First-principles data

Crystal, Space group, Case, Method, Remark, Result
Hf0.5Zr0.5O2 in the antipolar orthorhombic Pbca structure with a non-compensated O vacancy content of 1.56% (per O site), -, "in-plane lattice fixed to the polar phase's (001) plane at 0% biaxial strain, most stable orientation of this phase, one Hf16Zr16O63 special quasirandom structure", r²SCAN+rVV10, not checked against measurements, total energy relative to the ferroelectric orthorhombic (Pca2_1) film -17.8 meV per formula unit
sapphire (Al2O3), -, "Ca-La pair (CaAl–LaAl), charge 0, spin 1/2, about C1 symmetry, nucleus: O with 3 Al at 1.86 to 1.96 Å and 1 Ca at 2.47 Å, with the most spin", HSE, -, "isotropic hyperfine parameter a for ¹⁷O -61.7 MHz; axial component of the ¹⁷O hyperfine tensor, (A∥ − A_iso)/2 -78.7 MHz; oxygen-17 quadrupole coupling constant (QCC) -7.17 MHz; asymmetry parameter of the electric-field-gradient (EFG) tensor 0.32; N↑ − N↓ in the atom's Voronoi cell 0.479 electrons; PAW-sphere s spin population of the atom 0.011 electrons"
normal spinel Al2MgO4, -, Ca substituting for Al (CaAl), DD-RSH-CAM, a lower state may be missing; this method missed its lab check on levels, emission linewidth at room temperature for electron capture by the 0 charge state 0.84 eV
dissociation step [Fe(CH3N5)2(OH)2(H2O)2]⁺ = [Fe(CH2N5)(CH3N5)(OH)2(H2O)2] + H⁺ (aqueous), -, "ligand, in any protonation state: 5-aminotetrazolate", LC-ωPBE-D3(BJ)/SMD//B3LYP-D4 with no outer waters and a literature proton hydration energy, the same calculation in ωB97M-V/SMD missed its lab check; the method's mean absolute error on like measurements is 4.1 log units, acid dissociation exponent at 25 °C 6.9
amorphous In-Ga-Zn oxide (In:Ga:Zn = 5:1:3), -, "O atom (neighbours Zn at 2.08 Å (which has 4 O), In at 2.17 Å (6 O), In at 2.18 Å (6 O), In at 2.29 Å (5 O)), defect-free, quenched sample 5, 1 eV broadening, energy scale calibrated to ZnO's measured peak", r²SCAN with half a core hole, not checked against measurements; a learned potential made the glass, "σ_peak (O K-edge absorption, 1st of 4 peaks) 1.09 Mb; σ_peak (O K-edge, 2nd of 4 peaks) 0.91 Mb; σ_abs at the 3rd of 4 O K-edge peaks 0.69 Mb; O K-edge NEXAFS peak height (absolute cross section, 4th of 4 peaks) 0.51 Mb"
[Co(C4H5O6)(H2O)4]2+ cation in aqueous media, -, "octahedral, singlet, ligand bound by 1 alcohol OH and 1 carboxyl O, protonated at alcohol O, carboxyl O and coordinated alcohol O; ligand, in any protonation state: L-tartrate", B3LYP-D4/C-PCM with no outer waters, -, length of the O–H bond to the most positive H atom 0.976 Å; zero-point energy (ZPE) 554.4 kJ/mol; cobalt coordination number (CN) 6
CH3NC(CH2)N* → CH3NC(CH)N* + H* step on the (101) face of Al/Cu-terminated θ-CuAl2, -, -, rev-vdW-DF2, -, "stretched C-H bond length in the TS geometry (bond breaking) 1.74 Å; ν‡ (magnitude of the imaginary frequency, fixed slab) 1003 cm-1; net charge on the adsorbate at the saddle point (Bader partitioning) -2.82 e; E_ZPE(TS) − E_ZPE(IS) -0.16 eV"
"bare tetragonal W2N(001), of the β-Mo2N type", -, "ordered monolayer of the carboxylic acid C9H18O2 (R-COOH → RCOO* + ½ H2, R = octyl), 3.64 molecules per nm², 2 per cell", rev-vdW-DF2, this kind of calculation missed its lab check; such changes were mostly too negative, work function change upon coating -1.38 eV
pristine RuAl(110), -, "C atom (bonded to 3 C, and to Ru of the surface) of intact adsorbed (2,4-dimethylpentadienyl)(ethylcyclopentadienyl)ruthenium, θ = 1.00 nm⁻²", r²SCAN ΔSCF on r²SCAN+rVV10 geometries, "not checked against measurements; partly dissociated, with a bond stretched by over 18%", "core-level C 1s binding-energy shift (relative to C bonded to 3 C and Ru in gaseous Ru(EtCp)(dmpd), 1.43, 1.43, 1.51 and 2.15 Å from its heavy neighbours, after adding the adsorbate-free surface's work function) -0.78 eV; initial-state part of the C 1s shift (relative to C bonded to 3 C and Ru in gaseous Ru(EtCp)(dmpd), 1.43, 1.43, 1.51 and 2.15 Å from its heavy neighbours, after adding the adsorbate-free surface's work function) 1.36 eV; final-state (screening) part of the C 1s shift (relative to C bonded to 3 C and Ru in gaseous Ru(EtCp)(dmpd), 1.43, 1.43, 1.51 and 2.15 Å from its heavy neighbours, after adding the adsorbate-free surface's work function) -2.14 eV"
monoclinic ZrO2, -, "Mg substituting for Zr (MgZr), q = -2", r²SCAN + T-matrix, not checked against measurements; the defect's scattering is probably a little low; a charged defect's resonance can depend on the cell's size; the host's anharmonic force constants fit less well than usual, "lowest resonance frequency of phonon scattering from scattering phase shifts, sharp and broad resonances alike 5.6 THz"
"SiCl4* → SiCl3* + Cl* reaction on Ni-precovered (22.9 Ni/nm²), Ni-terminated δ-Ni2Si(100) with axes b < a < c", -, in-plane cell area 1.05 nm², RPBE//rev-vdW-DF2, "the saddle is mainly another motion than the bond's breaking; further bonds break past the saddle; the reactant is unbound in this method, so this means little", activation energy (E_a) relative to the adsorbed reactant state 0.26 eV
near-surface diffusion of N deeper into Si/Ti-terminated TiSi(210), -, "axes b < c < a, the most weakly bound atom of an adsorbed layer of 10.3 N atoms/nm² (10 per cell), with the others left on the surface, from its most stable site up to 2.15 Å deep to that 2.15 to 4.3 Å deep", RPBE on rescaled rev-vdW-DF2 geometries, "not checked against measurements; the layer reconstructs the surface, and other reconstructions may be lower", "E_a (overall, without ZPE) 1.83 eV"
HCOOH* dissociation to COOH* and H* on the Ir(111) surface with 1.9 preadsorbed EtCp ligands per nm², -, in-plane cell area 1.61 nm², r²SCAN+rVV10//rev-vdW-DF2, the same calculation in rev-vdW-DF2 missed its lab check on clean surfaces' barriers; any barrier to entering the layer is left out, transition-state energy referenced to the vapor-phase reactant -0.28 eV
reaction Al(CH3CH(CH2)CH3)(N(CH3)2)* → Al(CH3CH(CH2)CH3)* + N(CH3)2* on Al-terminated D023-ZrAl3(110), -, -, rev-vdW-DF2, this method puts whole depositions too far uphill, reaction energy at infinite separation of the adsorbed species -0.02 eV
amorphous InGaZnO4 (cooled at 3 K/ps), -, "O atom (bonded to 1 In and 3 Zn; 2.92 Å from the defect) at an O vacancy with one H 2.9 Å away (charge -1; as H on metal; the missing O was bonded to 3 In; the metals nearest to the vacant site are In at 1.9 Å, In at 1.9 Å, In at 2.0 Å, Zn at 2.9 Å and Ga at 3.5 Å)", r²SCAN, "not checked against measurements; a learned potential made the glass; metals trap two of the electrons, and in HSE06 such forms are almost never as stable as charge +1; includes a lasting rearrangement of the glass; without the cell's charged background, about 0.2 eV higher per unit of positive charge; with the core hole its sign may differ", O 1s BE shift (initial state only) vs. mean O BE of the defect-free film -0.03 eV; initial-state ΔBE(O 1s) vs. the same atom without the defect 0.29 eV
amorphous In-Ga mixed oxide with a molar In-to-Ga ratio of 1:1, -, "O atom (bonded to 1 In and 2 Ga; 3.03 Å from the defect) at an O vacancy (charge +2; the missing O was bonded to 1 In and 2 Ga; nearest metals In at 2.2 Å, Ga at 2.4 Å, Ga at 2.8 Å, In at 2.9 Å and In at 3.4 Å)", r²SCAN, "not checked against measurements; a learned potential made the glass; includes a lasting rearrangement of the glass; without the cell's charged background, about 0.2 eV higher per unit of positive charge; with the core hole its sign may differ", O 1s BE shift (initial state only) vs. mean O BE of the defect-free film -0.31 eV; initial-state ΔBE(O 1s) vs. the same atom without the defect 0.17 eV
amorphous In-Ga oxide (In:Ga = 3:1), -, "In atom (bonded to 6 O at 2.12 to 2.26 Å), defect-free, quenched sample 5", LAK on r²SCAN geometries, "such values missed their lab check, which had only other elements; a learned potential made the glass", nuclear quadrupole interaction constant C_Q(¹¹⁵In) -170 MHz
hexagonal NbN, P-6m2, Pt substituting for Nb (PtNb), optB86b-vdW on r²SCAN geometries, not checked against measurements, "Pt impurity formation energy, referenced to bulk Pt and bulk Nb 4.56 eV"
amorphous In-Ga-Zn-O (In:Ga:Zn = 4:1:1), -, "In atom (bonded to 6 O; to 5 O without the defect; 2.67 Å from the defect) at interstitial H (charge +1; as a hydroxyl; nearest metals Ga at 2.7 Å, In at 2.7 Å, In at 2.8 Å, In at 2.9 Å and In at 3.0 Å)", HSE06 on r²SCAN geometries, "such values missed their lab check, which had only other elements; a learned potential made the glass; includes a lasting rearrangement of the glass", nuclear quadrupole interaction constant C_Q(¹¹⁵In) 250 MHz
amorphous Ga-Zn mixed oxide with a molar Ga-to-Zn ratio of 1:1, -, "Zn atom (bonded to 4 O; 2.49 Å from the defect) at interstitial H (charge -1; as a hydroxyl; nearest metals Zn at 2.4 Å, Zn at 2.4 Å, Zn at 2.5 Å, Zn at 2.6 Å and Ga at 2.7 Å)", LAK on r²SCAN geometries, such values missed their lab check; a learned potential made the glass; metals trap two of the electrons; includes a lasting rearrangement of the glass, QCC C_Q for Zn-67 19.9 MHz
isolated TiO2(101) slab of 6 cation layers cleaved from bulk anatase (I41/amd), -, "p(2×1), clean surfaces, 2 substitutional N at O sites with 1 O vacancy per 39 Å² cell, dopants in the second cation layer from the surface", one-shot HSE06 on r²SCAN+rVV10 orbitals and geometries, the same calculation in r2SCAN+rVV10 missed its lab check, dopant segregation energy ΔE_seg from the middle of the film (negative when favoured) 0.004 eV per N
"hydroxylated α-cristobalite SiO2(101) (single silanols, 4.9 OH/nm²)", -, "reaction O-SiHCl2* + H2O → O-SiCl2(OH)* + H2 (co-reactant's ligand exchange; following O-H* + SiHCl3 → O-SiHCl2* + HCl; the grafted Si is bonded to one O of the surface), in-plane supercell area of 1.63 nm²", transition-state theory on r²SCAN+rVV10, this method missed its lab check on barriers, log10 of the gas-surface reaction rate per available site (s⁻¹) at a reactant partial pressure of 1 Torr and 100 °C -5.5; log10 of the gas-surface reaction rate per available site (s⁻¹) at a reactant partial pressure of 1 Torr and 200 °C -4.3; log10 of the gas-surface reaction rate per available site (s⁻¹) at a reactant partial pressure of 1 Torr and 300 °C -3.5; log10 of the gas-surface reaction rate per available site (s⁻¹) at a reactant partial pressure of 1 Torr and 400 °C -2.9; log10(k/s⁻¹) from the adsorbed state at 100 °C -3.7; log10(k/s⁻¹) from the adsorbed state at 200 °C -0.6
NH2 adsorbed on the Mo(110) surface with 2.3 preadsorbed acetylacetonate ligands per nm², -, "1.75 nm² cell, acac: acetylacetonate", rev-vdW-DF2, the layer rearranges into a lower form than its reference, smallest bond length between N of the adsorbate and Mo of the surface 2.17 Å; N–H bond length in the adsorbate 1.02 Å
hydroxylated hexagonal-phase La2O3 (0001) (OH coverage = 10.0 nm⁻²), -, "reaction O-H* + O-Zr(NMe2)3* → (O)2Zr(NMe2)2* + HNMe2 (later ligand exchange; following O-H* + Zr(NMe2)4 → O-Zr(NMe2)3* + HNMe2; the grafted Zr is bonded to one O and two OH of the surface), A = 1.20 nm² per surface cell", HSE06-D3(BJ)//r²SCAN+rVV10, r2SCAN+rVV10 missed its lab check on barriers, "forward activation energy 0.24 eV; E_a,rev (from adsorbed products) 0.69 eV; maximum uphill energy along the full pathway through desorption, from any state to any later one 0.66 eV"